Simulation summary

HSE06 gives the complex formed by substitutional Sb and substitutional Te in diamond cubic silicon (ground-state configuration in each charge state) (remark: the pair may not be bound) an algebraically smallest eigenvalue of Pij, the elastic dipole tensor, in the +2 charge state with EF at the valence-band edge (positive if the crystal expands) of 13.9 eV, a middle principal elastic dipole moment at charge +2, Fermi level at VBM (sign convention: positive expands the crystal) of 13.9 eV and a P1 in the +2 charge state for EF = Ev (elastic dipole principal values ordered P1 ≥ P2 ≥ P3, positive for dilatation of the crystal) of 18.4 eV.

r2SCAN+rVV10 gives the band of the C-C stretch of CH bonded to two C and Hf (the lower in wavenumber of 2 such; one mode per cell) at the reacting site after the step O-H* + O-Hf(C5H5)(NMe2)2* → (O)2Hf(C5H5)(NMe2)* + HNMe2 (earlier: HfCp(NMe2)3 binds at O-H and loses NMe2 as HNMe2) on amorphous SiO₂ with a surface OH density of 4.1 nm⁻² (A_cell = 1.5 nm²) (remark: one small patch, and a learned potential made the glass; the product may have lower forms) a mean length of the bonds involved in the stretch of 1.416 Å and an axial component of the bond's Cartesian interatomic force constant of 28.9 eV/Å².

RPBE//r2SCAN+rVV10 predicts that the reaction Sn* + 4 F* + 2 NMe3(g) → Sn vacancy + SnF4(NMe3)2(g) at a top Sn atom (originally bonded to 5 O and 1 F) on rutile SnO₂(110) fluorinated to a coverage of 9.3 F atoms/nm² (A = 1.29 nm² per surface cell) (remark: not checked against measurements; sensitive to the slab's thickness) has an energy of the overall reaction per atom removed of 1.17 eV.

ωB97M-V/C-PCM//B3LYP-D4 predicts that the aqueous oxidation of the Si-Si bond of Si(OH)3-SiH2BH3⁻ (a cluster model of boron-doped silicon) by peracetic acid (3 more waters included explicitly, 1 mol dm⁻³ etchant, oxidation proceeds stepwise) (remark: this method missed its lab check) has a Gibbs free energy of activation ΔG‡ at 25 °C for the greatest climb from the reactants or any previously reached minimum of 101.5 kJ mol⁻¹ and a log10 of the Eyring rate constant per bond (s⁻¹) at 25 °C and 1 M etchant of -5.0.

LAK on r2SCAN geometries predicts that a Ga atom (bonded to 4 O; 2.44 Å from the defect) at an O vacancy (charge +2; the missing O was bonded to 2 In and 1 Ga; nearest metals In at 2.0 Å, In at 2.1 Å, Ga at 2.4 Å, In at 2.9 Å and Ga at 3.4 Å) in amorphous In-Ga-O with In:Ga = 2:1 (remark: such values missed their lab check; a learned potential made the glass; includes a lasting rearrangement of the glass) has a ⁷¹Ga quadrupolar coupling constant C_Q of 17.4 MHz.

optB88-vdW//rev-vdW-DF2 predicts that CH₃CH₂OH* → CH₂CH₂OH* + H* on Ru(0001) precovered with 5.9 Cl/nm² (lateral cell area: 1.02 nm²) (remark: not checked against measurements) has a reaction energy for separately adsorbed reactants and products of 0.31 eV.

HSE06 at r2SCAN's lattice predicts that the complex formed by a N substitutional on O and a N substitutional on O in ordered Hf₀.₅Zr₀.₅O₂ in Pc, No. 7 (polar orthorhombic, layer-by-layer Hf/Zr ordering on (001) planes, defect charge +3, occupying 3- and 4-coordinated O sites, C1 point symmetry) has a N–N bond length at the defect of 1.161 Å.

PBEsol predicts that (Be, Ti)-codoped AlN in the rocksalt structure (8.33% and 8.33% of cation sites, respectively) (no applied stress, one SQS realization with cell contents Al₄₀Be₄Ti₄N₄₈) (remark: the same calculation in r2SCAN+rVV10 missed its lab check) has a relative energy (wurtzite phase = 0) of 164.3 meV per formula unit.